{"compound": "Ti2NbCN2", "space_group": "P3m1", "method": "WC", "density of states N(E) averaged over approximately EF ± 0.4 eV [states/eV per atom]": 0.397}
{"compound": "Li2FCl", "space_group": "P3m1", "system": "(11-20) surface, 14.2 Å film", "method": "DFT (PBE)", "surface formation energy [J/m2]": -0.07}
{"compound": "monoclinic Bi2Sb4Se6Te3", "space_group": "C2/m", "system": "2D sheet, 1 ML", "method": "PBE+D3(BJ)", "CBM effective mass [m₀]": 0.10}
{"compound": "(010) monoclinic WMo2C3 surface", "space_group": "Cm", "system": "slab thickness = 7.2 Å", "method": "DFT (r2SCAN)", "mean nearest-neighbour (NN) spacing [Å]": 2.115, "film thickness t from the outermost nuclear positions [Å]": 5.659, "minimum interatomic distance [Å]": 2.030}
{"compound": "tetragonal ZnSb2O4", "space_group": "P42/mbc", "system": "Al-on-Zn substitution, 1/4 substitution", "method": "DFT (PBE)", "calculated widest band gap in the vicinity of the Fermi level [eV]": 2.215, "calculated HOMO-LUMO gap [eV]": 0.000}
{"compound": "(11-20) trigonal ordered Cd0.5Zn0.5O surface", "space_group": "P3m1", "system": "slab thickness = 3.4 Å", "method": "DFT (PBE)", "surface formation energy [J/m2]": 0.56}
{"compound": "rhombohedral Rb3AuO2", "space_group": "R-3c", "system": "Ag-on-Au substitution, 1/4 substitution", "method": "DFT (PBE)", "a-axis length [Å]": 8.338, "c-axis lattice parameter [Å]": 15.72, "mean dopant-site bond length (CN = 2) [Å]": 2.037, "volume change per atom [%]": -0.074}
{"compound": "trigonal Ga3AsSb2", "space_group": "P3m1", "system": "neutral Sb vacancy defect (site 1 of 2), 24-atom supercell", "method": "RPBE", "remark": "doubtful", "density of states N(E) averaged over approximately EF ± 0.4 eV [states/eV per atom]": 0.160}
{"compound": "(11-20) trigonal Y3C2I surface", "space_group": "P-3m1", "system": "slab thickness = 5.6 Å", "method": "DFT (r2SCAN)", "valence band maximum below the vacuum level [eV]": 2.91}
{"compound": "trigonal ordered NbWS2.5Se1.5", "space_group": "P3m1", "system": "neutral S on the W site (next to 3 S and 3 Se), vs. pure elements, 36 atoms/cell", "method": "PET-MAD-S 1.6 (machine-learned potential)", "remark": "doubtful: it includes the strain energy of another functional's geometry", "formation energy [eV]": 5.73}
{"compound": "(11-20) rhombohedral PbSnSeTe surface", "space_group": "R3m", "system": "slab thickness = 4.4 Å", "method": "HSE06@PBE", "conduction band minimum below the vacuum level [eV]": 3.34}
{"compound": "tetragonal CrMnTe2", "space_group": "P4/mmm", "method": "PET-OMat-S (machine-learned potential)", "lowest ω_opt(Γ) (< 0 if imaginary) [cm^-1]": 44.89}
{"compound": "tetragonal Ba2HfO4", "space_group": "I4/mmm", "system": "neutral Cu interstitial defect, vs. pure elements, 35 atoms/cell", "method": "DFT (PBE)", "formation energy [eV]": 4.41}
{"compound": "monoclinic Al4Hf2C5", "space_group": "C2/m", "method": "vdW-DF-cx", "density of states N(E) averaged over approximately EF ± 0.4 eV [states/eV per atom]": 0.150}
{"compound": "SiC", "space_group": "I-4m2", "system": "neutral Si vacancy, under +1% of biaxial strain in the (001) plane, 32-atom cell", "method": "DFT (PBE)", "mean outward displacement of first-shell atoms from the defect site [Å]": 0.194, "maximum host-atom displacement Δr_max [Å]": 0.194}
{"compound": "Cu2InAlO4", "space_group": "P-3m1", "system": "(10-10) surface, 13.5 Å film", "method": "PBE+U+D3(BJ)", "valence band maximum below the vacuum level [eV]": 5.15}